Crystal	Space group	Case	Functional	Remark	Result
VNbHfTe6	P3m1, #156	-	MS-PBEl	-	density of states within about 0.2 eV of the Fermi level 0.531 states/eV per atom; spin polarisation near the Fermi level 27.38 %; largest spin moment on one atom 1.624 μB
CuFeSi	Cmcm, #63	at 16 GPa	HISS	-	net moment 0.0 μB per atom
Fe2Ga	P-3m1	-	LDA+SOC	-	net moment 1.5 μB per atom
Sc4Si2N	I4/mmm, #139	-	WC	-	density of states within about 0.2 eV of the Fermi level 0.868 states/eV per atom
Ga2In4Se5S	P3m1, #156	at 8 GPa	LDA	-	hole mass (harmonic mean over directions) 0.251 m_e
ZrAl2SrO6	P4/mmm, #123	-	AM05	-	hole mass (harmonic mean over directions) 0.783 m_e
Cu2CaSi2	I4/mmm, #139	-	OFR2	doubtful: it includes the strain energy of another functional's geometry	energy of formation -0.4 eV per atom
Ga4CdAs4Se	Cm, #8	on the lattice of CdGa4P4Se	B3LYP	-	theoretical smallest direct gap 2.049 eV
Sc3Te2Se2	C2/m	-	r2SCAN+rVV10	-	density of states within about 0.2 eV of the Fermi level 0.329 states/eV per atom
LaWO4	Cmmm	-	r2SCAN-L	-	volume 15 Å³ per atom
PuF3	P63/mmc	-	PBEsol	-	largest spin moment on one atom 4.411 μB
Co4SiGe	Pmc21	-	HSEsol	doubtful: the cell isn't fully relaxed	theoretical band gap 0.0 eV
Y4Sb3Se	Pmm2	-	PET-OMAD-S (machine-learned potential)	-	energy of formation -1.3 eV per atom
Al4PtNiIr4Mn2Hf4	I-42m, #121	-	HSE03	-	theoretical band gap 0.0 eV
Ta2PtSiGe	I4/m	-	N12	-	density of states within about 0.4 eV of the Fermi level 0.525 states/eV per atom
CoCuLuP2	I-4m2, #119	-	PBEsol+DMFT	-	largest lasting moment of a d shell in the paramagnet 0.109 μB; largest instantaneous moment of a d shell 1.321 μB; mass enhancement of the quasiparticles 1.182
Cu2Fe4Ti5Zr	I4/mmm, #139	-	PBEsol	-	density of states within about 0.4 eV of the Fermi level 0.852 states/eV per atom
BaK2SiSe4	I-42m, #121	-	PBEsol	-	hole mass (harmonic mean over directions) 0.990 m_e
Co2PtMn	P4/mmm, #123	-	PBEsol	-	density 13.16 g/cm³; mean distance to the nearest neighbour 2.536 Å; lattice constant a 3.610 Å; lattice constant c 3.562 Å; mean distance from the Co site to its 12 nearest neighbours 2.541 Å
Ga3AgBa	I4mm, #107	+2.25% shear strain between [001] and [100]	PET-OMat-S (machine-learned potential)	-	energy relative to the unstrained cell 1.099 meV/atom; shear stress 0.630 GPa
AlKTe2	Immm, #71	-	SCAN+rVV10	-	volume 38 Å³ per atom
PtBa4SI2	P2/m, #10	-	HSE06	-	density of states within about 0.2 eV of the Fermi level 0.409 states/eV per atom
AlGa5Co6	Cmmm, #65	-	PBEsol	-	theoretical band gap 0.0 eV
NbS2	P63/mmc, #194	-3% uniaxial strain along [11-20]	rev-vdW-DF2	-	density of states within about 0.4 eV of the Fermi level 0.572 states/eV per atom
Cd2RbCsSbAs	P1, #1	-	PET-OMAD-S (machine-learned potential)	-	volume 32 Å³ per atom
GaAl4NP4	Imm2, #44	-1% uniaxial strain along [001]	PBEsol+D3(BJ)	-	hole mass (harmonic mean over directions) 0.449 m_e
AlGa2As3	I-4m2, #119	-	GFN1-xTB (tight binding)	without LO-TO splitting	top optical phonon 334 cm⁻¹
Sr4Li4As3P	Pm, #6	at 2 GPa	r2SCAN	-	mean electron mass 0.50 electron masses
Ag2Pd5Mg	I4/mmm, #139	-	LDA	-	volume 15 Å³ per atom
Bi2Ge2O7	Fd-3m, #227	-1.2% uniaxial strain along [001]	HSE06	-	density 8.650 g/cm³; mean distance to the nearest neighbour 1.999 Å; shortest distance from O to its first shell of neighbours 1.924 Å; longest distance from O to its first shell of neighbours 2.192 Å; mean transverse strain 0.366 %
NiPtHf2Ge2	R3m, #160	on the lattice of Ti2PtNiGe2	r2SCAN	-	mean distance to the nearest neighbour 2.457 Å; mean distance from the Hf site to its first shell of neighbours 2.656 Å
Zr3TiS4Se4	P3m1, #156	on the lattice of TiW3S4Se4	r2SCAN+D3(BJ)	-	density of states within about 0.4 eV of the Fermi level 0.372 states/eV per atom; elastic constant C11 80.40 GPa; elastic constant C12 171.8 GPa; elastic constant C13 25.45 GPa; elastic constant C33 84.60 GPa; elastic constant C44 -1.28 GPa